When a free pair of neutral strontium and bismuth atoms (energies in the center-of-mass system, classical scattering by the repulsive branch of the lowest state identified) is calculated with scalar-relativistic CCSD(T) (remark: not checked against measurements; less sure, as one determinant describes the pair poorly), the MTCS at 100 eV is 6.00 Å², the MTCS at 300 eV is 3.72 Å², the MTCS at 1000 eV is 2.08 Å² and the MTCS at 3000 eV is 1.13 Å².
When a free pair of neutral neon and yttrium atoms (energies in the center-of-mass system, classical scattering by the repulsive branch of the lowest state identified) is calculated with scalar-relativistic ωB97M-V (remark: not checked against measurements), the MTCS at 100 eV is 3.12 Å², the MTCS at 300 eV is 1.78 Å², the MTCS at 1000 eV is 0.892 Å² and the MTCS at 3000 eV is 0.402 Å².